First-principles data

Crystal; Space group; Case; Method; Remark; Kinematic threshold energy Eth of incident H ions for any lasting lattice damage [eV]; Kinematic threshold energy Eth of incident He ions for any lasting lattice damage [eV]; Kinematic threshold energy Eth of incident B ions for any lasting lattice damage [eV]; Kinematic threshold energy Eth of incident F ions for any lasting lattice damage [eV]; Kinematic threshold energy Eth of incident Ar ions for any lasting lattice damage [eV]; Kinematic threshold energy Eth of incident As ions for any lasting lattice damage [eV]
Ga1 N1; P63mc, #186; Ga knock-on, wurtzite, PKA coordinated by 4 N, 192-atom box at 0 K, initial velocity along [0.78 0.11 -0.89 -1], 52° from the closest bond, line of flight 1.1 Å from the Ga atom 4.4 Å in front; r2SCAN molecular dynamics; "not checked against measurements; from the kinematics of one head-on collision with a free atom"; 505; 138; 61.1; 42.2; 30.7; 28.4